Simulation summary

bcc Ta, substitutional Hf (Hf_Ta), 1-in-32 replacement
functional: PBEsol
electronic DOS in a window of about ±0.4 eV centered on the Fermi energy: 1.295 states/eV per atom

orthorhombic Pd3V13 in Amm2, orthorhombic, neutral vanadium-site vacancy (v_V) (site 3 of 7), 32-atom simulation cell
functional: HISS
electronic DOS in a window of about ±0.4 eV centered on the Fermi energy: 0.744 states/eV per atom

BaMoW2Se3 in P21/m
functional: vdW-DF-cx
electronic DOS in a window of about ±0.4 eV centered on the Fermi energy: 0.426 states/eV per atom

orthorhombic GeV6W in Amm2, orthorhombic, neutral antisite Ge on the vanadium sublattice (Ge_V) (site 1 of 4), 32-atom simulation cell
functional: AM05
electronic DOS in a window of about ±0.4 eV centered on the Fermi energy: 0.870 states/eV per atom

hexagonal Au6InMg in P-6m2, hexagonal, neutral Au-site vacancy (V_Au) (site 2 of 2), 24-atom simulation cell
functional: HSEsol
remark: doubtful
electronic DOS in a window of about ±0.4 eV centered on the Fermi energy: 0.282 states/eV per atom

tetragonal Mo5NbTi2 in I4/mmm, tetragonal
functional: PBEsol
electronic DOS in a window of about ±0.4 eV centered on the Fermi energy: 1.002 states/eV per atom
mixing energy relative to Ti3Mo5 and Nb3Mo5 in the Im-3m structure: -4.652 meV atom⁻¹

monoclinic CSi4Sn in Cm, monoclinic, neutral C-site vacancy (V_C) (next to 4 Si), 36-atom simulation cell
functional: MS2
electronic DOS in a window of about ±0.4 eV centered on the Fermi energy: 0.172 states/eV per atom

cubic F3PdTl in Pm-3m, cubic, neutral Tl-site vacancy (V_Tl), 40-atom simulation cell
functional: PBEsol
electronic DOS in a window of about ±0.4 eV centered on the Fermi energy: 0.270 states/eV per atom